Simulation summary

hybrid DFT (HSE06) gives a vacancy of Hf next to a vacancy of O in monoclinic HfO2 (P21/c) (on the O site with 3 Hf neighbours at a mean 2.08 Å, net spin 1 μB at charge -1 and 0 μB at charge -2) (remark: one charge is never the lowest (negative U); the carrier changes its orbital on the way; the host also self-traps holes; such barriers missed their lab check, and real ones can be far lower) a Marcus barrier height for hole trapping at the defect with charge -2 of 0.00 eV.